crystal & system & method & remark & result \\
\hline
diamond (Fd-3m) with Ge on 0.781% of the C sites (1.4×10²¹ cm⁻³) & periodic array of neutral dopants, at the undoped r2SCAN lattice, no spin-orbit coupling & DFT (r2SCAN) & not checked against measurements & electron–dopant scattering potential (rms matrix element × cell volume) for states 0.88 Å⁻¹ apart and 0.00 eV from the band edge 11 eV Å³ \\
3C polytype of SiC (F-43m) with oxygen substituting for 6.25% of the silicon at a dopant density of 3.0×10²¹ cm⁻³ & periodic array of neutral dopants, at the undoped r2SCAN lattice, site symmetry mm2, no spin-orbit coupling & LAK on r2SCAN geometries & not checked against measurements & electron–dopant scattering potential (rms matrix element × cell volume) for states 1.44 Å⁻¹ apart and 0.00 eV from the band edge 29 eV Å³ \\
BAs:Si (F-43m, [Si] = 1.1×10²¹ cm⁻³, 3.12% of the B sublattice) & periodic array of neutral dopants, at the undoped r2SCAN lattice, no spin-orbit coupling & TASK on r2SCAN geometries & not checked against measurements & electron–dopant scattering potential (rms matrix element × cell volume) for states 0.66 Å⁻¹ apart and 0.01 eV from the band edge 22 eV Å³ \\
InGaZnO4 (R3m) with I on 2.78% of the O sites (1.4×10²¹ cm⁻³) & crystal with Ga and Zn in separate layers, periodic array of neutral dopants, site beside 1 Ga and 3 Zn, at the undoped r2SCAN lattice, no spin-orbit coupling & HSE06 on r2SCAN geometries & not checked against measurements & electron–dopant scattering potential (rms matrix element × cell volume) for states 0.73 Å⁻¹ apart and 1.51 eV from the band edge 42 eV Å³ \\
InSb (F-43m) with Bi replacing 6.25% of the Sb atoms (9.0×10²⁰ cm⁻³) & periodic array of neutral dopants, at the undoped r2SCAN+rVV10 lattice, no spin-orbit coupling & LAK on r2SCAN geometries & not checked against measurements & electron–dopant scattering potential (rms matrix element × cell volume) for states 0.96 Å⁻¹ apart and 0.72 eV from the band edge 33 eV Å³ \\
InN (P63mc) with Se on 1.39% of the N sites (4.5×10²⁰ cm⁻³) & periodic array of neutral dopants, at the undoped r2SCAN lattice, no spin-orbit coupling & TASK on r2SCAN geometries & not checked against measurements & electron–dopant scattering potential (rms matrix element × cell volume) for states 0.37 Å⁻¹ apart and 0.90 eV from the band edge 43 eV Å³ \\
cubic In$_2$O$_3$ (space group Ia-3) in which Mo replaces 3.12% of the In atoms (9.5×10²⁰ cm⁻³) & periodic array of neutral dopants, site beside 6 O, at the undoped r2SCAN lattice, site symmetry -3, no spin-orbit coupling & HSE06 on r2SCAN geometries & not checked against measurements; another form is close in energy, and other methods may prefer it & electron–dopant scattering potential (rms matrix element × cell volume) for states 0.62 Å⁻¹ apart and 1.21 eV from the band edge 64 eV Å³ \\
InGaZnO4 (R3m) with I on 1.56% of the O sites (7.7×10²⁰ cm⁻³) & crystal with Ga and Zn in separate layers, periodic array of neutral dopants, site beside 1 Ga and 3 Zn, at the undoped r2SCAN lattice, no spin-orbit coupling & TASK on r2SCAN geometries & not checked against measurements & electron–dopant scattering potential (rms matrix element × cell volume) for states 0.60 Å⁻¹ apart and 1.09 eV from the band edge 19 eV Å³ \\
BAs:Sn (F-43m, [Sn] = 1.1×10²¹ cm⁻³, 3.12% of the B sublattice) & periodic array of neutral dopants, at the undoped r2SCAN lattice, no spin-orbit coupling & TASK on r2SCAN geometries & not checked against measurements & electron–dopant scattering potential (rms matrix element × cell volume) for states 0.66 Å⁻¹ apart and 0.01 eV from the band edge 4 eV Å³ \\
C2/m β-Ga$_2$O$_3$ with 1.67% As substitution on the Ga sublattice (6.3×10²⁰ dopants/cm³) & periodic array of neutral dopants, site beside 6 O, at the undoped r2SCAN lattice, site symmetry m, no spin-orbit coupling & TASK on r2SCAN geometries & not checked against measurements; another form is close in energy, and other methods may prefer it & electron–dopant scattering potential (rms matrix element × cell volume) for states 0.56 Å⁻¹ apart and 0.92 eV from the band edge 110 eV Å³ \\
α-Ga$_2$O$_3$ (R-3c) with 1.56 % of the Ga atoms substituted by Ge, i.e. 6.5×10²⁰ Ge per cm³ & periodic array of neutral dopants, at the undoped r2SCAN lattice, no spin-orbit coupling & LAK on r2SCAN geometries & not checked against measurements & electron–dopant scattering potential (rms matrix element × cell volume) for states 0.59 Å⁻¹ apart and 1.04 eV from the band edge 70 eV Å³ \\
InGaZnO$_4$ (R3m) doped with hydrogen to 4.9×10²⁰ atoms/cm³ (1% of the oxygen sites) & crystal with Ga and Zn in separate layers, periodic array of neutral dopants, site beside 1 Ga and 3 Zn, at the undoped r2SCAN lattice, no spin-orbit coupling & LAK on r2SCAN geometries & not checked against measurements & electron–dopant scattering potential (rms matrix element × cell volume) for states 0.50 Å⁻¹ apart and 0.80 eV from the band edge 110 eV Å³ \\
substitutionally Br-doped w-CdSe (P6₃mc), Br_Se at 2.78% site fraction of the Se sublattice, 4.9×10²⁰ cm⁻³ & periodic array of neutral dopants, at the undoped r2SCAN+rVV10 lattice, no spin-orbit coupling & HSE06 on r2SCAN geometries & not checked against measurements & electron–dopant scattering potential (rms matrix element × cell volume) for states 0.45 Å⁻¹ apart and 0.98 eV from the band edge 38 eV Å³ \\
substitutionally Zr-doped Zn$_2$SnO$_4$ (P$_{4122}$) (6.25% of Zn sites, 1.5×10²¹ cm⁻³) & periodic array of neutral dopants, site beside 6 O, at the undoped r2SCAN lattice, site symmetry 2, no spin-orbit coupling & HSE06 on r2SCAN geometries & not checked against measurements; another form is close in energy, and other methods may prefer it & electron–dopant scattering potential (rms matrix element × cell volume) for states 0.81 Å⁻¹ apart and 1.69 eV from the band edge 36 eV Å³ \\
cubic In$_2$O$_3$ (space group Ia-3) in which Sb replaces 1.56% of the In atoms (4.8×10²⁰ cm⁻³) & periodic array of neutral dopants, site beside 6 O, at the undoped r2SCAN lattice, no spin-orbit coupling & DFT (r2SCAN) & not checked against measurements & electron–dopant scattering potential (rms matrix element × cell volume) for states 0.54 Å⁻¹ apart and 0.99 eV from the band edge 160 eV Å³ \\
MgZnO2 (Pmc21) with H on 1.56% of the O sites (6.6×10²⁰ cm⁻³) & ordered alloy, periodic array of neutral dopants, site beside 2 Mg and 2 Zn, at the undoped r2SCAN lattice, site symmetry m, no spin-orbit coupling & LAK on r2SCAN geometries & not checked against measurements; another form is close in energy, and other methods may prefer it & electron–dopant scattering potential (rms matrix element × cell volume) for states 0.56 Å⁻¹ apart and 0.78 eV from the band edge 130 eV Å³ \\